{"formula": "Co3TeO5", "sg": "I4/mmm", "xc": "r2SCAN+U+rVV10", "ΔHf [eV atom⁻¹]": -0.95}
{"formula": "LuCoB2O6", "sg": "P-1", "xc": "r2SCAN+U", "ΔHf [eV atom⁻¹]": -2.63}